{"formula": "TiNbAl2", "sg": "Fm-3m", "case": "on the lattice of TiNbRu2", "xc": "optB88-vdW", "remark": "doubtful", "electronic DOS in a window of about ±0.2 eV centered on the Fermi energy [states/eV per atom]": 0.856}